First-principles data

| crystal | system | method | remark | result |
|---|---|---|---|---|
| clean (110) surface of tungsten | reaction Ru(EtCp)2 → C14H17Ru* + H* (by C-H scission; Ru(EtCp)2 = bis(ethylcyclopentadienyl)ruthenium) at a full inhibitor layer of 3-hexyne (bound by hexyne → C6H9* + ½ H2; 3.4 per nm²), less one molecule per cell,, 1.48 nm² cell | optB88-vdW//r2SCAN+rVV10 | not checked against measurements | transition-state energy referenced to the reactants at infinite separation 0.13 eV; surface reaction barrier starting from the adsorbed state 1.20 eV; transition-state destabilization by the inhibitor (positive if raised), inhibited minus uninhibited surface at their respective best sites 3.25 eV; reaction energy from the separated reactants to the adsorbed products -1.14 eV |
| clean (111) surface of copper | reaction HfI4 → HfI3* + I* at a full inhibitor layer of acetic acid (bound by AcOH → C2H3O2* + ½ H2; 6.7 per nm²), 1.48 nm² cell | rev-vdW-DF2//r2SCAN+rVV10 | not checked against measurements; a higher saddle may lie on the way; from a constrained structure, not a true saddle; the inhibitors move aside, over an unknown barrier; the top may be a constrained point on the way into the layer | transition-state energy referenced to the reactants at infinite separation 0.38 eV; transition-state destabilization by the inhibitor (positive if raised), inhibited minus uninhibited surface at their respective best sites 2.35 eV |
| a-Si$_{3}$N$_{4}$ with an areal density of 4.3 per nm² for NH$_{2}$ and 4.3 per nm² for NH | reaction N-H* + MoO2Cl2 → N-MoO2Cl* + HCl at a full inhibitor layer of phenol (bound by phenol → C6H5O* + H*; 1.7 per nm²), 1.16 nm² cell | r2SCAN+rVV10 | not checked against measurements; its edge-sharing tetrahedra may be unusually reactive; one patch of a glass that a learned potential made; the slab has a lower form | transition-state energy referenced to the reactants at infinite separation -0.10 eV; surface reaction barrier starting from the adsorbed state 1.25 eV; reaction energy from the separated reactants to the adsorbed products -0.40 eV; reaction energy between isolated reactants and isolated products 0.07 eV |
| clean (100) surface of TiN | reaction [C5H7O2]* + WF6 → F* + [C5H7O2]WF5* at a full inhibitor layer of acetylacetone (enol) (bound by Hacac → C5H7O2* + ½ H2; 3.4 per nm²), less one molecule per cell,, 1.78 nm² cell | r2SCAN+rVV10 | not checked against measurements; from a constrained structure, not a true saddle | transition-state energy referenced to the reactants at infinite separation -0.83 eV |
| a-SiO$_{2}$ with a surface OH coverage of 4.1 per nm² | reaction WF6 → WF5* + F* at a full inhibitor layer of (dimethylamino)trimethylsilane (bound by SiMe3(NMe2) + H* → SiC3H9* + C2H7N; 2.8 per nm²), less one molecule per cell,, 1.45 nm² cell | HSE06-D3(BJ)//r2SCAN+rVV10 | not checked against measurements; an unconfirmed saddle; one patch of a glass that a learned potential made; the slab has a lower form | transition-state energy referenced to the reactants at infinite separation 0.33 eV; surface reaction barrier starting from the adsorbed state 0.80 eV; transition-state destabilization by the inhibitor (positive if raised), inhibited minus uninhibited surface at their respective best sites -0.11 eV |
| Cu$_{2}$O(100) with 5.6×10¹⁴ cm⁻² bridging OH (copper native oxide model) | reaction O-H* + AlMe2(OiPr) → O-AlMe(OiPr)* + CH4 (AlMe2(OiPr) = isopropoxodimethylaluminium), 1.43 nm² cell | r2SCAN+rVV10 | this method missed its lab check on barriers | transition-state energy referenced to the reactants at infinite separation -1.15 eV |
| a-Al$_{2}$O$_{3}$ with a surface OH coverage of 7.2 per nm² | reaction [C2H3O2]* + Ru(tmm)(CO)3 → [C2H3O2]Ru(tmm)(CO)2* + CO (Ru(tmm)(CO)3 = tricarbonyl(trimethylenemethane)ruthenium) at a full inhibitor layer of acetic acid (bound by AcOH + OH* → C2H3O2* + H2O; 5.4 per nm²), 1.11 nm² cell | optB88-vdW//r2SCAN+rVV10 | not checked against measurements; an unconfirmed saddle; one patch of a glass that a learned potential made; the reference layer relaxed to a lower form; the slab has a lower form | transition-state energy referenced to the reactants at infinite separation 1.01 eV; surface reaction barrier starting from the adsorbed state 1.71 eV |
| clean (0001) surface of ruthenium | reaction HfCp(OMe)3 → C8H13HfO3* + H* (by C-H scission; HfCp(OMe)3 = (cyclopentadienyl)trimethoxohafnium) at a full inhibitor layer of aniline (bound by aniline → C6H6N* + ½ H2; 1.9 per nm²), 1.57 nm² cell | rev-vdW-DF2//r2SCAN+rVV10 | not checked against measurements | transition-state energy referenced to the reactants at infinite separation -0.40 eV; surface reaction barrier starting from the adsorbed state 0.40 eV; transition-state destabilization by the inhibitor (positive if raised), inhibited minus uninhibited surface at their respective best sites 1.44 eV; reaction energy from the separated reactants to the adsorbed products -1.21 eV |
| hydroxylated monoclinic ZrO$_{2}$($\bar{1}$11) facet bearing 4.5 bridging OH groups per square nanometer | reaction O-H* + MoO2Cl2 → O-MoOCl2(OH)*, 1.33 nm² cell | optB88-vdW//r2SCAN+rVV10 | r2SCAN+rVV10 missed its lab check on barriers | transition-state energy referenced to the reactants at infinite separation -1.22 eV |
| amorphous WO3 with 4.1 OH per nm² (a model of tungsten's native oxide) | reaction Hf(NMe2)4 → HfC8H24N4(H2)* (in which the surface's O-H bond parts, with what it took from the surface in brackets; Hf(NMe2)4 = tetrakis(dimethylamido)hafnium) at a full inhibitor layer of acetic acid (bound by AcOH + OH* → C2H3O2* + H2O; 3.4 per nm²), less one molecule per cell,, 1.46 nm² cell | optB88-vdW//r2SCAN+rVV10 | not checked against measurements; one patch of a glass that a learned potential made | transition-state energy referenced to the reactants at infinite separation -1.01 eV; surface reaction barrier starting from the adsorbed state 0.69 eV; reaction energy from the separated reactants to the adsorbed products -3.35 eV |
| glassy Si$_{2}$N$_{2}$O | reaction Si-O + H2 → Si-H + H-O of one molecule with one Si-O bond, lowest found in a search over such bonds | r2SCAN on r2SCAN+rVV10 geometries | barely checked against measurements; a learned potential made the glass; probably about 0.2 eV too low, to judge by coupled cluster on molecules; the attacked bond doesn't fully break | barrier height ΔE‡ relative to the infinitely separated molecule and glass 1.70 eV |
| a-HfO$_{2}$ with a surface OH coverage of 6.7 per nm² | reaction O-H* + HfCp(NMe2)3 → O-Hf(C5H5)(NMe2)2* + HNMe2 (HfCp(NMe2)3 = (cyclopentadienyl)tris(dimethylamido)hafnium) at a full inhibitor layer of trimethoxy(propyl)silane (bound by Si(nPr)(OMe)3 + H* → SiC5H13O2* + CH4O; 2.5 per nm²), 1.19 nm² cell | HSE06-D3(BJ)//r2SCAN+rVV10 | not checked against measurements; from a constrained structure, not a true saddle; one patch of a glass that a learned potential made | transition-state energy referenced to the reactants at infinite separation 3.59 eV; surface reaction barrier starting from the adsorbed state 4.33 eV; transition-state destabilization by the inhibitor (positive if raised), inhibited minus uninhibited surface at their respective best sites 5.34 eV |
| clean (110) surface of molybdenum | reaction MoO2Cl2 → MoO2Cl* + Cl* at a full inhibitor layer of methanethiol (bound by MeSH → CH3S* + ½ H2; 7.8 per nm²), less one molecule per cell,, 1.54 nm² cell | r2SCAN+rVV10 | not checked against measurements | transition-state energy referenced to the reactants at infinite separation -0.68 eV; surface reaction barrier starting from the adsorbed state 1.95 eV |
| amorphous SiBCN with 8% H (modelled as Si28B24N54C8H10) | reaction B-C + NH3 → B-NH2 + H-C of one molecule with one B-C bond, at one 1.55 Å bond picked as typical, with the attacked B bonded to 2 N and 1 C, and the leaving C to 2 B and 2 Si at angles of 99°, 111° and 118° to the bond | r2SCAN on r2SCAN+rVV10 geometries | barely checked against measurements; the glass is a bond-switching model; this glass's gap and easiest reactions may be those of defects; probably about 0.2 eV too low, to judge by coupled cluster on molecules | barrier height ΔE‡ relative to the infinitely separated molecule and glass 1.87 eV |
| bare Co(0001) | reaction Ru(tmm)(CO)3 → C7H5O3Ru* + H* (by C-H scission; Ru(tmm)(CO)3 = tricarbonyl(trimethylenemethane)ruthenium) at a full inhibitor layer of 3-hexyne (bound by hexyne → C6H9* + ½ H2; 3.4 per nm²), less one molecule per cell,, 1.47 nm² cell | rev-vdW-DF2//r2SCAN+rVV10 | not checked against measurements; an unconfirmed saddle; the reference layer relaxed to a lower form | transition-state energy referenced to the reactants at infinite separation 0.20 eV; surface reaction barrier starting from the adsorbed state 0.94 eV; transition-state destabilization by the inhibitor (positive if raised), inhibited minus uninhibited surface at their respective best sites 2.39 eV |
| amorphous TiO2 with 4.1 OH per nm² | reaction MoCl5 → MoCl4* + Cl* at a full inhibitor layer of butylphosphonic acid (bound by BuPO3H2 + OH* → PC4H10O3* + H2O; 3.4 per nm²), less one molecule per cell,, 1.46 nm² cell | HSE06-D3(BJ)//r2SCAN+rVV10 | not checked against measurements; from a constrained structure, not a true saddle; one patch of a glass that a learned potential made; the reference layer relaxed to a lower form | transition-state energy referenced to the reactants at infinite separation -0.16 eV; surface reaction barrier starting from the adsorbed state 1.15 eV; transition-state destabilization by the inhibitor (positive if raised), inhibited minus uninhibited surface at their respective best sites 1.41 eV |
| glassy GeS$_{2}$ | reaction S-S + HF → S-F + H-S of one molecule with one S-S bond, at one 2.05 Å bond picked as typical, with the attacked S bonded to 1 S and 1 Ge, and the leaving S to 2 S at an angle of 107° to the bond | r2SCAN on r2SCAN+rVV10 geometries | barely checked against measurements; a learned potential made the glass; other bonds change too; probably about 0.2 eV too low, to judge by coupled cluster on molecules; the highest of 2 saddles; a higher saddle may lie on the way | barrier height ΔE‡ relative to the infinitely separated molecule and glass 2.44 eV; E$_{a}$ (from the molecule's lowest state next to the bond) 2.66 eV |
| clean (111) surface of platinum | reaction Hf(NMe2)4 → C8H23HfN4* + H* (by C-H scission; Hf(NMe2)4 = tetrakis(dimethylamido)hafnium) at a full inhibitor layer of ethanol (bound by EtOH → C2H5O* + ½ H2; 4.2 per nm²), 1.67 nm² cell | rev-vdW-DF2//r2SCAN+rVV10 | not checked against measurements; from a constrained structure, not a true saddle; the reference layer relaxed to a lower form | transition-state energy referenced to the reactants at infinite separation -0.50 eV; transition-state destabilization by the inhibitor (positive if raised), inhibited minus uninhibited surface at their respective best sites 2.26 eV |
| clean (110) surface of NiAl | reaction Hf(NMe2)4 → Hf(NMe2)3* + NMe2* (Hf(NMe2)4 = tetrakis(dimethylamido)hafnium) at a full inhibitor layer of aniline (bound by aniline → C6H6N* + ½ H2; 4.3 per nm²), less one molecule per cell,, 0.92 nm² cell | rev-vdW-DF2//r2SCAN+rVV10 | not checked against measurements; a structure isn't fully relaxed; a surface atom is drawn up, over an unknown barrier; from a constrained structure, not a true saddle | transition-state energy referenced to the reactants at infinite separation 1.95 eV; transition-state destabilization by the inhibitor (positive if raised), inhibited minus uninhibited surface at their respective best sites 3.37 eV |